DFT results

clean tungsten (110) surface, tetrakis(dimethylamido)zirconium adsorbed on a full inhibitor layer of butanethiol (bound by BuSH → C4H9* + S* + ½ H2; 2.7 per nm²), less one molecule per cell,, 1.48 nm² periodic slab model; r2SCAN+rVV10 (remark: its electronic state is in doubt); nearest-neighbour distance from the molecule's H to surface W: 2.35 Å; z-position of the precursor Zr relative to the top heavy atom of the undisturbed layer: 1.4 Å; Bader charge of the adsorbate: -0.02 e
bare WC(0001), ending in W, H2 adsorbed, 0.88 nm² cell; r2SCAN+rVV10; nearest-neighbour distance from the molecule's H to surface W: 1.90 Å; maximum H-H bond elongation in the molecule upon adsorption: 14 %; Bader charge of the adsorbate: -0.13 e